{"compound": "Fe₃Pt₂", "space_group": "P4/mmm", "method": "r2SCAN meta-GGA", "interband ε2 (3 eV)": 17, "interband ε2 (5 eV)": 6.9}
{"compound": "SmPdZn", "space_group": "P-62m", "method": "r2SCAN meta-GGA", "interband ε2 (0.5 eV)": 101, "interband ε2 (0.75 eV)": 58, "interband ε2 (1 eV)": 39, "interband ε2 (1.25 eV)": 22, "interband ε2 (1.5 eV)": 18, "interband ε2 (2 eV)": 13}
{"compound": "Sr₃Zn₂Ga₂", "space_group": "C2/m", "method": "r2SCAN meta-GGA", "interband ε2 (3 eV)": 7.4, "interband ε2 (5 eV)": 4.0}
{"compound": "ordered Sr₀.₅Ca₀.₅Cu₂", "space_group": "Immm", "method": "r2SCAN meta-GGA", "interband ε2 (0.5 eV)": 61, "interband ε2 (0.75 eV)": 19, "interband ε2 (1 eV)": 11, "interband ε2 (1.25 eV)": 16, "interband ε2 (1.5 eV)": 14, "interband ε2 (2 eV)": 8.9}
{"compound": "Pd₃Ge", "space_group": "Cmcm", "method": "r2SCAN meta-GGA", "interband ε2 (3 eV)": 9.2, "interband ε2 (5 eV)": 6.0}
{"compound": "La₂RuZn₂", "space_group": "C2/m", "method": "r2SCAN meta-GGA", "interband ε2 (0.5 eV)": 71, "interband ε2 (0.75 eV)": 46, "interband ε2 (1 eV)": 37, "interband ε2 (1.25 eV)": 32, "interband ε2 (1.5 eV)": 30, "interband ε2 (2 eV)": 22}
{"compound": "YHf₂Cu₆", "space_group": "P6/mmm", "method": "r2SCAN meta-GGA", "interband ε2 (3 eV)": 9.5, "interband ε2 (5 eV)": 5.6}
{"compound": "Y₂ScAgO", "space_group": "P4/mmm", "method": "r2SCAN meta-GGA", "interband ε2 (3 eV)": 6.7, "interband ε2 (5 eV)": 5.9}
{"compound": "Nb2VRh", "space_group": "Ama2", "method": "r2SCAN meta-GGA", "interband ε2 (3 eV)": 17, "interband ε2 (5 eV)": 13}
{"compound": "Mg₂Cu₂Ga₃", "space_group": "C2/m", "method": "r2SCAN meta-GGA", "interband ε2 (3 eV)": 16, "interband ε2 (5 eV)": 4.4}
{"compound": "ordered Rh₂As₀.₅P₀.₅", "space_group": "P4/mmm", "method": "r2SCAN meta-GGA", "interband ε2 (0.5 eV)": 18, "interband ε2 (0.75 eV)": 12, "interband ε2 (1 eV)": 15, "interband ε2 (1.25 eV)": 15, "interband ε2 (1.5 eV)": 14, "interband ε2 (2 eV)": 16}
{"compound": "MoPdPt₆", "space_group": "P4/mmm", "method": "r2SCAN meta-GGA", "interband ε2 (3 eV)": 17, "interband ε2 (5 eV)": 5.5}
{"compound": "Hf₄C₂BiS", "space_group": "P-6m2", "method": "r2SCAN meta-GGA", "interband ε2 (0.5 eV)": 36, "interband ε2 (0.75 eV)": 36, "interband ε2 (1 eV)": 32, "interband ε2 (1.25 eV)": 29, "interband ε2 (1.5 eV)": 26, "interband ε2 (2 eV)": 16}
{"compound": "PdSnTe₄", "space_group": "P2/m", "method": "r2SCAN+rVV10", "interband ε2 (0.5 eV)": 88, "interband ε2 (0.75 eV)": 58, "interband ε2 (1 eV)": 61, "interband ε2 (1.25 eV)": 55, "interband ε2 (1.5 eV)": 45, "interband ε2 (2 eV)": 21}
{"compound": "K2Po5", "space_group": "C2/m", "method": "r2SCAN+rVV10", "interband ε2 (3 eV)": 8.4, "interband ε2 (5 eV)": 4.4}
{"compound": "YSb₂", "space_group": "Cmce", "method": "r2SCAN+rVV10", "interband ε2 (0.5 eV)": 43, "interband ε2 (0.75 eV)": 26, "interband ε2 (1 eV)": 23, "interband ε2 (1.25 eV)": 19, "interband ε2 (1.5 eV)": 15, "interband ε2 (2 eV)": 13}
{"compound": "body-centered cubic arsenic", "method": "r2SCAN meta-GGA", "interband ε2 (3 eV)": 15, "interband ε2 (5 eV)": 2.1}
{"compound": "CaMnN3", "space_group": "Cmcm", "method": "r2SCAN meta-GGA", "interband ε2 (0.5 eV)": 26, "interband ε2 (0.75 eV)": 28, "interband ε2 (1 eV)": 9.4, "interband ε2 (1.25 eV)": 16, "interband ε2 (1.5 eV)": 13, "interband ε2 (2 eV)": 15}
{"compound": "Mg5ZnGa2", "space_group": "P63/mmc", "method": "r2SCAN meta-GGA", "interband ε2 (3 eV)": 11, "interband ε2 (5 eV)": 2.1}
{"compound": "SrMg5Al2", "space_group": "Immm", "method": "r2SCAN meta-GGA", "interband ε2 (3 eV)": 9.6, "interband ε2 (5 eV)": 1.6}
{"compound": "Ba₂Ga₃Si", "space_group": "Fmmm", "method": "r2SCAN meta-GGA", "interband ε2 (3 eV)": 15, "interband ε2 (5 eV)": 8.5}
{"compound": "Ni5SiS2", "space_group": "I4/mmm", "method": "r2SCAN+rVV10", "interband ε2 (0.5 eV)": 48, "interband ε2 (0.75 eV)": 23, "interband ε2 (1 eV)": 32, "interband ε2 (1.25 eV)": 30, "interband ε2 (1.5 eV)": 35, "interband ε2 (2 eV)": 24}
{"compound": "Cu₂TiSb", "space_group": "P4/mmm", "method": "r2SCAN meta-GGA", "interband ε2 (3 eV)": 16, "interband ε2 (5 eV)": 11}
{"compound": "YZrAl₂", "space_group": "Pmmm", "method": "r2SCAN meta-GGA", "interband ε2 (3 eV)": 15, "interband ε2 (5 eV)": 7.9}
{"compound": "MgPd4Pt3", "space_group": "C2/m", "method": "r2SCAN meta-GGA", "interband ε2 (0.5 eV)": 131, "interband ε2 (0.75 eV)": 78, "interband ε2 (1 eV)": 58, "interband ε2 (1.25 eV)": 44, "interband ε2 (1.5 eV)": 34, "interband ε2 (2 eV)": 20}
{"compound": "ordered ZnIn₀.₅Ga₁.₅", "space_group": "C2/m", "method": "r2SCAN meta-GGA", "interband ε2 (0.5 eV)": 123, "interband ε2 (0.75 eV)": 89, "interband ε2 (1 eV)": 77, "interband ε2 (1.25 eV)": 65, "interband ε2 (1.5 eV)": 54, "interband ε2 (2 eV)": 35}
{"compound": "Hf₂FeCo", "space_group": "P4/mmm", "method": "r2SCAN meta-GGA", "interband ε2 (0.5 eV)": 29, "interband ε2 (0.75 eV)": 16, "interband ε2 (1 eV)": 12, "interband ε2 (1.25 eV)": 13, "interband ε2 (1.5 eV)": 14, "interband ε2 (2 eV)": 18}
{"compound": "CaPd₂In₅", "space_group": "Immm", "method": "r2SCAN meta-GGA", "interband ε2 (0.5 eV)": 41, "interband ε2 (0.75 eV)": 48, "interband ε2 (1 eV)": 51, "interband ε2 (1.25 eV)": 40, "interband ε2 (1.5 eV)": 34, "interband ε2 (2 eV)": 20}
{"compound": "Nb₃IrN", "space_group": "Cmcm", "method": "r2SCAN meta-GGA", "interband ε2 (0.5 eV)": 101, "interband ε2 (0.75 eV)": 61, "interband ε2 (1 eV)": 44, "interband ε2 (1.25 eV)": 40, "interband ε2 (1.5 eV)": 35, "interband ε2 (2 eV)": 27}
{"compound": "ZrPd₂In₂", "space_group": "Pmmn", "method": "r2SCAN meta-GGA", "interband ε2 (0.5 eV)": 43, "interband ε2 (0.75 eV)": 35, "interband ε2 (1 eV)": 27, "interband ε2 (1.25 eV)": 21, "interband ε2 (1.5 eV)": 24, "interband ε2 (2 eV)": 20}
{"compound": "YCo3C", "space_group": "Pm-3m", "method": "r2SCAN meta-GGA", "interband ε2 (0.5 eV)": 10, "interband ε2 (0.75 eV)": 18, "interband ε2 (1 eV)": 16, "interband ε2 (1.25 eV)": 16, "interband ε2 (1.5 eV)": 17, "interband ε2 (2 eV)": 24}
{"compound": "Sc₂PdIn", "space_group": "P4/mmm", "method": "r2SCAN meta-GGA", "interband ε2 (0.5 eV)": 34, "interband ε2 (0.75 eV)": 39, "interband ε2 (1 eV)": 26, "interband ε2 (1.25 eV)": 18, "interband ε2 (1.5 eV)": 18, "interband ε2 (2 eV)": 14}